orthorhombic BaYCuTe₃ (space group Cmcm), missing Cu atom by HSE -> acceptor ionization energy (0/−) 0.02 eV, trap depth Ec − Et (0/−) 1.14 eV
Zn₀.₂₅Ni₀.₇₅TiO₃ (space group R3̄), random solid solution by r2SCAN+U -> formation energy per atom -2.5 eV per atom
Si, As substitutional complexed with a B substitutional by r²SCAN -> binding energy (energy released on pairing) for As_Si⁺ + B_Si⁻ ⇌ (As_Si-B_Si)⁰ 0.35 eV
orthorhombic Sc₃CoC₄ (001) (space group Immm), terminated by Sc over 2 C by r²SCAN -> on-site magnetic moment μ of the outermost Co atoms 1.02 μB
ferroelectric orthorhombic HfO₂, N interstitial, growth conditions most conducive to defect formation by r2SCAN with HSE06 band edges (remark: further charges may be stable) -> formation energy at the VBM for charge state +3 1.09 eV, formation energy at the VBM for charge state +2 2.27 eV, formation energy at the VBM for charge state +1 3.55 eV, formation energy at the VBM for charge state 0 5.55 eV, formation energy at the VBM for charge state -1 8.33 eV, formation energy at the VBM for charge state -2 12.42 eV
Ag2ZnSiS4 (space group Pc), (011) surface, ending in half a plane of Ag over S, from the bulk band edges by r²SCAN -> EA 3.9 eV
HfZr5C6 (space group C2/m), (010) surface, ending in Zr2C2 over HfZrC2 by r²SCAN -> workfunction 3.4 eV
Ba2NiZn (space group Amm2) by r2SCAN+rVV10 -> volume per atom 33 Å³/atom
wurtzite GaN (space group P63mc), As on N's site next to P on N's site by HSE (remark: shallow levels aren't counted) -> q_max (most positive stable charge) 2 e, q_min (most negative stable charge) 0 e
cubic LaPt₄In (111) (space group F4̄3m), terminated by a half-occupied layer of In over Pt and, on the other side, terminated by a half-occupied layer of In over 3 Pt by r²SCAN -> avg. surface energy γs 1.32 J m-2, average tensile surface stress (τ11 + τ22)/2 1.7 N/m
monoclinic Y₃In₅S₁₂ (001) (space group P2₁/m), terminated by S over InS, from the bulk band edges by r²SCAN -> ionization potential 6.7 eV
melilite-type Ba₂FeGe₂O₇ (101), terminated by O over Ba, 2 O, Ge and FeO by r2SCAN+U -> on-site magnetic moment μ of the outermost Fe atoms 3.30 μB
rhombohedral In₃Te₄ (space group R3̄m), single aluminum impurity atom by r2SCAN+rVV10 (remark: it replaces In) -> enthalpy of dissolution per solute atom at saturation 0.26 eV, volume difference relative to the pure host -8.5 Å³ per solute atom
tetragonal Nb₂Rh₂GaSb (001) (space group I4̄2d), terminated by a half-occupied layer of Rh over Nb₂GaSb by r²SCAN -> mean tensile surface stress (τ11 + τ22)/2 2.6 N/m
orthorhombic Cd₂ZnSe₂S (space group Cmc2₁), N replacing S, growth conditions most conducive to defect formation by r2SCAN+rVV10 with HSE06 band edges (remark: further charges may be stable) -> formation energy at the VBM for charge state 0 2.92 eV, formation energy at the VBM for charge state -1 3.21 eV
HfSnCl6 (space group P-31c) by r2SCAN+rVV10 -> exfoliation energy 9.8 meV/Å^2, energy per atom required to isolate a layer from the bulk 50 meV atom⁻¹, monolayer ionization energy 7.15 eV, electron affinity (EA) of a single layer 3.54 eV
Cd4Te2SeS (space group I-42m), (001) surface, ending in half a plane of Cd over SeS, from the bulk band edges by HSE -> EA 4.4 eV
Cs3B6H12Se4Br (space group P63mc), interstitial H, in equilibrium with the phases into which the crystal would decompose by r2SCAN with HSE06 band edges -> formation energy at the VBM for charge state +1 -0.89 eV, formation energy at the VBM for charge state 0 1.74 eV, formation energy at the VBM for charge state -1 3.91 eV
CdZnS2 (space group Cm), (010) surface, ending in CdZnS2 over CdZnS2 by r²SCAN -> mean tensile surface stress (τ11 + τ22)/2 0.2 N/m
Ca2ZnAsN (space group P21/m), (100) surface, ending in CaN over Ca, from the bulk band edges by r²SCAN -> ionization potential 2.4 eV
Sn₀.₀₆₂Mg₀.₉₃₈O (space group Fm3̄m), random solid solution by r²SCAN -> mean nearest-neighbour Mg–O distance 2.13 Å, mean nearest-neighbour Sn–O distance 2.34 Å
Cs3La(N3)6 (space group P-1), (001) surface, ending in N over N and CsN, from the bulk band edges by r²SCAN -> ionization potential 5.2 eV
tetragonal Cu₂BeSnS₄ (space group I4̄2m) by r²SCAN -> volume per atom 18 Å³/atom
triclinic Ge₇Si₂₅ (023̄) (space group P1), terminated by Ge₅Si₁₁ over Ge₂Si₁₄, from the bulk band edges by r²SCAN -> EA 4.3 eV